three-coordinated O vacancy next to Sn and Sr dopants in the HfO2 layer of a HfO2 (3 nm)/SiO2 (3 nm) stack / r2SCAN (Freysoldt) / binding energy Eb 2.80 eV / memory window ΔVth 4.46 V / base-10 logarithm of the retention time t_ret in s 7.05 / log10 erase time (s) -0.426